Computed values

- MnCo3Al4 (space group P4/mmm), (110) surface, 6.0 Å film: GGA-PBEsol density of states within about 0.2 eV of the Fermi level 0.753 states/eV per atom, spin polarisation near the Fermi level -16.87 %, largest spin moment on one atom 2.985 μB
- RhAl2 (space group P-62m): r²SCAN volume 14.3 Å³/atom
- SnGe4SiN8 (space group F-43m), Ge_N^{0} (next to 3 Ge and 1 Si), 28-atom cell, from the pure elements: r²SCAN+D3(BJ) formation energy 6.17 eV
- manganese monoboride (MnB) (space group Cmcm), Be_Mn, 1 in 12: r²SCAN+rVV10 density of states within about 0.4 eV of the Fermi level 0.358 states/eV per atom, spin polarisation near the Fermi level 0.74 %, net spin moment of the cell 22.35 μB, largest spin moment on one atom 2.272 μB